Computed values

Calculations on LaAlSc2O6 (space group R32) (lattice fixed to that of LaSbSc2O6) with GGA-PBEsol yield a mean nearest-neighbor separation of 1.996 Å and a mean distance between the aluminum site and the 3 closest atoms of 1.841 Å.
With r²SCAN, we obtain for B3PSb2 (space group P3m1) an electron effective mass of 0.35 m0.
With WC, we obtain for Ti2GeSi3 (space group C222) (+5.4% shear strain between [010] and [001]) an electronic DOS in a window of about ±0.4 eV centered on the Fermi energy of 0.370 states/eV per atom.
Calculations on Mg2HfSnO6 (space group R3) with GGA-PBE yield an electron effective mass of 0.40 m0.
Calculations on KClF4 (space group I4/mcm) with HSE06@PBE yield a theoretical energy band gap of 5.47 eV.
Calculations on fcc gold with GGA-PBE yield a bulk modulus B0 of 140 GPa. Experimentally, it has a bulk modulus of 165 GPa.
Calculations on Mg2SnGeO6 (space group R3) with GGA-PBEsol yield an electron effective mass of 0.31 m0.
Calculations on Y2ScInN4 (space group R-3m) with GGA-PBE yield a volume of 13.5 A^3/atom.